| crystal | symmetry | functional | ΔHf [eV/atom] |
|---|---|---|---|
| monoclinic LiMgMn₃N₃ | P2₁/m | r2SCAN | -0.51 |
| tetragonal Rb₂CuFeCl₆ | I4/mmm | r2SCAN+U+rVV10 | -1.51 |